Calculated properties

Within r2SCAN-D4/SMD//B3LYP-D4 with 12 explicit outer waters, the aqueous equilibrium [Ti(OH)4(H2O)2] + C6H8O7 ⇌ [Ti(C6H5O7)(OH)(H2O)2] + 3 H2O (ligand, in any protonation state: citrate) (remark: not checked against measurements, and ωB97M-V/SMD's mean absolute error on binding constants is 1.8 log units) is found to have a decadic logarithm of K_eq at 25 °C of 12.5.
Within ωB97M-V/SMD//B3LYP-D4 with no outer waters, the formation of [Ta(C2H4NO2)(OH)4] from [TaO(OH)3(H2O)2] and C2H5NO2 in aqueous solution with release of 2 H2O (ligand, in any protonation state: acetohydroxamate) (remark: not checked against measurements, and ωB97M-V/SMD's mean absolute error on binding constants is 8.1 log units) is found to have a decadic logarithm of K_eq at 25 °C of 9.5 and a standard Gibbs free energy change for the reaction at 25 °C of -54.3 kJ/mol.
1:1 complex formation in water (TaF4(OH)(H2O) + HF ⇄ TaF5(H2O)2) was studied in ωB97M-V/SMD//B3LYP-D4 with 12 explicit outer waters plus a DLPNO-CCSD(T) correction found without them (remark: not checked against measurements, and ωB97M-V/SMD's mean absolute error on binding constants is 1.8 log units), where its decadic logarithm of K_eq at 25 °C equals -0.8.
Within r2SCAN-D4/SMD//B3LYP-D4 with no outer waters, [TaF5(OH)]⁻ + HF = [TaF6]⁻ + H2O (aqueous) (remark: not checked against measurements, and ωB97M-V/SMD's mean absolute error on binding constants is 8.1 log units) is found to have a decadic logarithm of K_eq at 25 °C of 8.2.